Formula, System, Method, Remark, Result
near-interface H interstitial in SiO2/Ge(001), "within amorphous SiO2, 1.0 Å off interface 2, attached to 1 O in charge state q = +1, to 1 O in charge state q = -1", r2SCAN meta-GGA, "one site in one model; includes a wider rearrangement of the stack; the H stays a proton, with its electrons on the stack's own atoms; the same calculation in HSE06 missed its lab check", effective correlation energy U_eff at charge state 0 0.18 eV
N at the O site near the SiO2-on-Al0.25Ga0.75N polar-face interfaces, "2.1 Å into a-SiO2, interface 2 = N-face (000-1) Al0.25Ga0.75N in contact with SiO2, site bonded to 1 Ga + 1 Si", TASK, one site in one model; the same calculation in HSE06 missed its lab check, effective correlation energy U_eff at charge state +1 0.53 eV; effective correlation energy U_eff at charge state 0 0.95 eV
interstitial-type O defect near the boundary of non-crystalline Al2O3 on non-crystalline InGaZnO4, "a-InGaZnO4, 0.5 Å from interface 2, bonding 1 O + 1 Zn (charge +2) / 1 Al + 2 In + 1 Zn (charge -2)", r2SCAN meta-GGA, one site in one model; includes a wider rearrangement of the stack; not converged with the cell's size; its depth differs with its charge; the same calculation in HSE06 missed its lab check, effective correlation energy U_eff at charge state -1 -0.39 eV
interstitial O in amorphous Ga-Zn oxide (Ga:Zn = 1:2), "at a site where it rests at charge 0 as a peroxide ion, with O bonded to Zn at 1.97 Å, Zn at 2.04 Å, Zn at 2.20 Å, and O bonded to Zn at 2.01 Å, Ga at 2.20 Å, Zn at 2.50 Å", HSE06 hybrid DFT, "a learned potential made the glass; not checked against measurements, and a related check on crystals missed; a single hole may be bound too weakly; one site in one model", defect correlation energy U_eff -0.95 eV